Calculated properties

Q: What does transition-state theory on rev-vdW-DF2//r2SCAN+rVV10 (no better than guessing on published processes) give for the initial uptake of tricarbonyl(cycloheptatriene)molybdenum after the inhibitor acetic acid (100 Pa; a full layer wherever it stays) on bare W(110) versus amorphous Si3N4 with 4.3 NH2 and 4.3 NH per nm² (precursor at 10 Pa) (remark: this method missed its lab check on sticking probabilities; first steps on ideal surfaces, not a film's selectivity; one patch of a glass that a learned potential made; the slab has a lower form; this approach missed its lab check on selectivity; uptake on Si3N4 is rough; uptake on W(110) is rough)?
A: The base-10 logarithm of the uptake rate on W(110) relative to Si3N4 at 150 °C is -3.8, the base-10 logarithm of the uptake rate on W(110) relative to Si3N4 at 250 °C is -3.8 and the base-10 logarithm of the uptake rate on W(110) relative to Si3N4 at 350 °C is -3.8.